DFT results

r2SCAN+rVV10 gives the reaction HfCp(NMe2)3 → C11H22HfN3* + H* (by C-H scission; HfCp(NMe2)3 = (cyclopentadienyl)tris(dimethylamido)hafnium) at a full inhibitor layer of trimethylamine (bound by NMe3 → C3H8N* + ½ H2; 3.4 per nm²) on bare tungsten(110) (simulation cell cross-section 1.48 nm²) (remark: not checked against measurements; the inhibitors move aside, over an unknown barrier) a transition-state energy (relative to the separated reactants) of 0.90 eV, an activation barrier (from the adsorbed state) of 1.67 eV and a shift of the transition-state energy by the inhibitor (inhibited less uninhibited surface, each at its best site) of 4.11 eV.
r2SCAN+rVV10 predicts that tetragonal Hf$_{0.5}$Zr$_{0.5}$O$_{2}$:Ce (P42/nmc, Ce at 6.25% of cations) (relaxed lattice parameters and positions (zero stress), one Hf$_{15}$Zr$_{15}$Ce$_{2}$O$_{64}$ SQS, no configurational averaging) (remark: this method missed its lab check) has an energy relative to the polar Pca21 phase of 42.0 meV per formula unit.
ωB97M-V//ωB97X-D3(BJ) gives the vapor-phase conversion of MoCl4 to Mo(CH3N(CH3)NH)Cl3 by protonolysis with (CH3)2NNH2 (byproduct HCl) a Eckart tunneling factor at the highest transition state (100 °C) of 1, a Eckart tunneling factor at the highest transition state (200 °C) of 1, a Eckart tunneling factor at the highest transition state (300 °C) of 1 and a Eckart tunneling factor at the highest transition state (400 °C) of 1.
transition-state theory on r2SCAN+rVV10 predicts that one Kr atom in Si$_{3}$N$_{4}$ with an amorphous structure (diffusion bottleneck in one simulation cell, ring of 5 Si + 5 N, center 1.68 Å from the nearest unperturbed host atom, closest contact d(Kr–Si) = 2.39 Å) (remark: not checked against measurements; a learned potential made the glass; bonds of the glass change; a lower path may be missing; uncertain by an order of magnitude or more; a real film may be far more permeable) has a log10 of the permeability in mol/(m s Pa) (that cell's, dilute gas, 25 °C) of -164.6, a log10 of the permeability in mol/(m s Pa) (that cell's, dilute gas, 200 °C) of -109.1, a log10 of the permeability in mol/(m s Pa) (that cell's, dilute gas, 400 °C) of -81.0 and a log10 of the permeability in mol/(m s Pa) (that cell's, dilute gas, 900 °C) of -52.6.
ωB97X-D3(BJ) gives the gas-phase reaction RuCp2 + Si(NH2)4 → Ru(NH2)Cp + Si(NH2)3(cyclo[CHCHCHCHCH]) (second reactant: a molecular model of an amino group; surface modeled: silicon nitride) a Ru-C distance (reacting bond in the first reactant) of 2.17 Å, a Ru-C Mayer bond order (reacting bond in the first reactant) of 2.44, a Hirshfeld charge on the Ru in the first reactant of 0.30 e, a Si-N distance (reacting bond in the second reactant) of 1.72 Å, a Si-N Mayer bond order (reacting bond in the second reactant) of 1.18 and a Hirshfeld charge on the Si in the second reactant of 0.46 e.
r2SCAN-D4/SMD//B3LYP-D4 predicts that aqueous acid attack by H$_{3}$O⁺ on cluster-modeled SnO$_{2}$ (Sn(OH)$_{3}$-OSn(OH)$_{3}$) with hydrolytic Sn-O bond rupture (no further explicit waters, etchant at 1 mol/L, hydrolysis) (remark: this method missed its lab check; the metal has fewer neighbors than in many solids, so may react far more easily than its film; the metal may hold too few waters; with so few waters the separated reactants lie too high, so the etchant seems too reactive; ωB97M-V's barriers on metals are below measured ones; forms with a further bridge, which can be much lower, were left out) has a Gibbs energy barrier at 25 °C (largest rise from the reactants or any minimum reached first) of 47.7 kJ/mol and a log10 of the Eyring rate per bond in s⁻¹ (25 °C, 1 mol/L of etchant) of 4.4.
ωB97M-V/SMD//B3LYP-D4 with no outer waters gives the binding of the C$_{2}$H$_{3}$O$_{2}$⁻ anion to [Zn(H$_{2}$O)$_{6}$]²⁺ yielding [Zn(C$_{2}$H$_{3}$O$_{2}$)(H$_{2}$O)$_{5}$]⁺ + H$_{2}$O in water (ligand, in any protonation state: acetate) (remark: this method missed its lab check; the method's mean absolute error on like measurements is 8.1 log units) a log10 of the binding constant at 25 °C of 7.0 and a standard Gibbs energy of reaction at 25 °C of -40.1 kJ/mol.
HSE06 (partly with r2SCAN force constants) + T-matrix and Boltzmann transport predicts that substitutional W ($\mathrm{W_{Ge}}$) in Ge (neutral defect with 2 unpaired electrons, concentration 1 × 10²⁰ cm⁻³) (remark: the same calculation in r2SCAN missed its lab check; leaves out scattering by the defect's spin or reorientation; from a small supercell, whose images affect the defect strongly) has a mean phonon-defect scattering rate from the mass change alone (0.5 THz) of 0.026 ns⁻¹, a mean phonon-defect scattering rate from the mass change alone (1 THz) of 0.59 ns⁻¹, a mean phonon-defect scattering rate from the mass change alone (1.5 THz) of 7.4 ns⁻¹, a mean phonon-defect scattering rate from the mass change alone (2 THz) of 60 ns⁻¹, a mean phonon-defect scattering rate from the mass change alone (3 THz) of 22 ns⁻¹ and a mean phonon-defect scattering rate from the mass change alone (4 THz) of 9.2 ns⁻¹.
ωB97M-V//ωB97X-D3(BJ) gives the gas-phase dissociation RhCp(CO)(NCMe)⁻ (rearranged) → Rh(CO)(NCMe)⁻ + Cp (NCMe: acetonitrile) (remark: not checked against measurements) a dissociation energy at 0 K of 3.07 eV.
PBEsol predicts that Al$_{3}$Li as a non-crystalline solid (from a melt-quench simulation) (remark: a learned potential made the glass) has a shortest distance from Li to the nearest Li of 2.54 Å, a shortest distance from Li to the nearest Al of 2.58 Å and a shortest distance from Al to the nearest Al of 2.58 Å.
rev-vdW-DF2//r2SCAN+rVV10 predicts that the etch step *RuO2F + *F → RuO2F2(g) (the Ru is an adatom, and takes F from the terrace) on F-covered Ru(0001) (4.0 F atoms per nm² on the terrace) (1.01 nm^2 surface supercell) (remark: not checked against measurements; a structure isn't fully relaxed) has a reaction energy (to the adsorbed product in its lowest form found) of 0.45 eV and a desorption energy of the gaseous product (from its lowest adsorbed form found) of 4.53 eV.
ωB97M-V//r2SCAN+rVV10 predicts that the ligand transfer O* + SF4 → O-SF3* + F*, which hands F to a top Si atom (originally bonded to 4 O) on amorphous SiO$_{2}$ with 1.4 free OH groups per square nanometre (1.45 nm^2 surface supercell) (remark: not checked against measurements; one patch of a glass that a learned potential made; other bonds change too; the site is in a strained three-membered ring; the surface is metastable, as it has a lower form) has a reverse barrier of 1.75 eV.